DFT results

MoCl5 adsorbed on a full inhibitor layer of benzotriazole (bound by benzotriazole + OH* → C6H4N3* + H2O; 2.1 per nm²) on a-SiO₂ with a surface OH coverage of 4.1 per nm² (surface cell area 1.45 nm²) was studied in transition-state theory on HSE06-D3(BJ)//r2SCAN+rVV10 (remark: not checked against measurements; one patch of a glass that a learned potential made; the slab has a lower form; with estimated vibrations), where its kB T² d ln k_des/dT for molecular desorption at 400 °C equals 1.06 eV, its common logarithm of k_des in s⁻¹ for the molecularly adsorbed species leaving intact at 250 °C equals 7.6, its common logarithm of k_des in s⁻¹ for the molecularly adsorbed species leaving intact at 400 °C equals 9.9 and its common logarithm of k_des in s⁻¹ for the molecularly adsorbed species leaving intact at 550 °C equals 11.3.
Within LAK + Boltzmann transport with a constant relaxation time, Zr3O (P6322) (r2SCAN structure) (remark: the same calculation in r2SCAN missed its lab check on Hall coefficients for a constant mean free path; a component's sign depends on the scattering that is assumed; so anisotropic that a polycrystal's value can lie far from the mean) is found to have an ordinary RH (B ∥ a, B → 0, 295 K) of -1.05 ×10⁻¹⁰ m³/C, a weak-field ordinary Hall constant at 295 K for a c-axis field (positive if hole-like) of 8.66 ×10⁻¹⁰ m³/C and an ordinary Hall coefficient R0 in the weak-field limit at 295 K, averaged over directions (negative for electron-like carriers) of 2.19 ×10⁻¹⁰ m³/C.
Within r2SCAN+rVV10//rev-vdW-DF2, the cleavage of adsorbed SiClN(C(CH₃)(NCH₃))(CH₃) into surface-bound N,N'-dimethylacetamidinate and SiCl on the silicon-terminated (011) face of IrSi (axes chosen so that b < a < c) (Me-amd: N,N'-dimethylacetamidinate) (remark: not checked against measurements) is found to have a surface reaction energy ΔE, each adsorbate in its own cell of 0.54 eV.
Within LAK on r2SCAN geometries, an O atom (bonded to 2 Ga and 2 Zn at 1.90 to 2.09 Å) in amorphous Ga-Zn-O with Ga:Zn = 2:1 (sample 1, generated by quenching, no defect introduced) (remark: such values missed their lab check; a learned potential made the glass) is found to have a ¹⁷O QCC (C_Q) of 2.88 MHz.